First-principles data

Compound	Case	Functional	Remark	Result
(111) surface of copper, initially bare, with 4.6 fluorine atoms added per square nanometer	recoil ejection of F from the surface, kick along the outward normal to the F atom, which has 3 F-Cu bonds to the surface and is outermost, 0.66 nm² cell at 0 K, one trajectory after a recoil of 4.279 eV	r2SCAN molecular dynamics	the fragment may still share charge with the slab where its flight was stopped	F restoring force (t = 8.35 fs) 2.21 eV/Å; F restoring force (t = 18.13 fs) 2.04 eV/Å; F restoring force (t = 28.1 fs) 1.44 eV/Å; F restoring force (t = 42.79 fs) 0.59 eV/Å
initially bare W(110), then modified (added F: 4.7 per nm²)	recoil ejection of F from the surface, kick along the outward normal to the F atom, which has 2 F-W bonds to the surface and is outermost, 0.85 nm² cell at 0 K, one trajectory after a recoil of 5.708 eV	r2SCAN molecular dynamics	may be off, as the trajectory didn't conserve energy well	F restoring force (t = 7.31 fs) 2.93 eV/Å; F restoring force (t = 15.82 fs) 2.63 eV/Å; F restoring force (t = 24.42 fs) 1.84 eV/Å; F restoring force (t = 37.1 fs) 1.09 eV/Å; F restoring force (t = 52.54 fs) 0.60 eV/Å; F restoring force (t = 67.38 fs) 0.36 eV/Å